Calculated properties

Q: What does r2SCAN give for Hf5ZrC4N2 in C2/m, No. 12?
A: The magnetic moment per atom is 0.00 Bohr magnetons per atom.

Q: What does HSE06 give for the scandium indium telluride ScInTe2 in R-3m, No. 166?
A: The calculated band gap is 0.00 eV.

Q: What does r2SCAN+rVV10 give for B1 yttrium monosulfide?
A: The crystal density is 4.81 g/cc, the E_hull (compound itself excluded from the hull) is -35 meV per atom, the E_coh is 6.02 eV per atom and the electronic density of states at the Fermi level N(EF) is 0.44 per eV per atom.
In experiments on it, the density is 4.92 g/cm³ (cubic).

Task: estimate the r2SCAN result for ZnSnAsP in I212121, No. 24.
Answer: donor level depth EC − ED (hydrogenic model) 4.0 meV, aB* of a hydrogen-like donor 126.6 Å and static permittivity εs in the screened Coulomb potential of a point charge 14.2

Task: estimate the r2SCANh result for the zinc zirconium titanium oxide Zn4ZrTi5O16 in Cm, No. 8.
Answer: calculated direct band gap 3.73 eV, calculated band gap with SOC 3.68 eV, crystal density 4.88 g/cc and E_hull (compound itself excluded from the hull) 75 meV per atom

Q: What does r2SCAN give for Y6FeBi2 in P-62m?
A: The formation energy per atom is -0.51 eV per atom.

Q: What does r2SCAN+U+rVV10 give for the (210) tetragonal TiSnO3 surface (remark: perhaps lowered by a distortion)?
A: The specific surface energy is 0.85 J m⁻².

Q: What does r2SCAN give for the (210) surface of NiSb2O4 in P42/mbc?
A: The specific surface energy is 0.50 J m⁻².

Q: What does r2SCAN give for TaMo7 in Immm?
A: The formation energy per atom is -0.07 eV per atom.

Task: estimate the r2SCAN result for the (100) tantalum pentoxide surface in Pmmn, No. 59.
Answer: specific surface energy 0.91 J m⁻²

Q: What does r2SCAN give for the (011) surface of Hf2Ni6Pt in C2/m (no spin)?
A: The specific surface energy is 2.32 J m⁻².

Q: What does r2SCAN give for CsAs2Te4 in P1, No. 1?
A: The crystal density is 4.70 g/cc, the E_hull (compound itself excluded from the hull) is 43 meV per atom and the E_coh is 2.51 eV per atom.

Task: estimate the HSE06+D3 result for PbSb2Te4 in R-3m, No. 166.
Answer: cell volume per atom 31.1 Å^3/atom

Task: estimate the r2SCAN+rVV10 result for tsumoite (bismuth monotelluride).
Answer: bulk modulus B 32 GPa

Q: What does r2SCAN give for Nb2MoCr in Immm?
A: The formation energy per atom is 0.12 eV per atom.

Task: estimate the r2SCAN result for Sr5Ta4O15 in P-3c1.
Answer: crystal density 7.27 g/cc, E_hull (compound itself excluded from the hull) -15 meV per atom and E_coh 6.80 eV per atom

Task: estimate the r2SCAN result for In10Si2O19 in Pm, No. 6.
Answer: electronic part of the relative permittivity at the r²SCAN level 3.66

Task: estimate the r2SCAN result for a neutral Ag vacancy in AgAlGeSe4 in I-4 (Ag-rich).
Answer: energy of formation 1.21 eV

Q: What does HSE06 give for chalcopyrite copper gallium sulfide?
A: The calculated direct band gap is 2.14 eV.
In the lab, it shows a band gap of 2.49 eV.

Q: What does r2SCAN+rVV10 give for the silver cadmium tin selenide Ag2CdSnSe4 in I-4, No. 82?
A: The formation energy per atom is -0.39 eV per atom.
Experiment gives Ag2CdSnSe4 (orthorhombic, Cmc21) a formation enthalpy of -300.8 kJ/mol, or -0.3897 eV/atom (298 K, EMF).

Task: estimate the r2SCAN result for the (121) face of magnesium zinc tin arsenide MgZnSn2As4 in I-4, No. 82.
Answer: specific surface energy 0.71 J m⁻²

Task: estimate the r2SCAN result for a Cl_i center in calcium lutetium oxide CaLu2O4 in Pnma, No. 62 (remark: with one O atom pushed out of its site, with the framework broken).
Answer: Eb of one added Cl atom -2.41 eV

Q: What does r2SCAN give for CrSi15(CN2)8N16 in P1?
A: The crystal density is 2.31 g/cc, the E_hull (compound itself excluded from the hull) is 109 meV per atom and the E_coh is 5.86 eV per atom.

Q: What does HSE06 give for the sodium lithium zinc telluride NaLiZnTe2 in P3m1, No. 156?
A: The calculated direct band gap is 1.82 eV.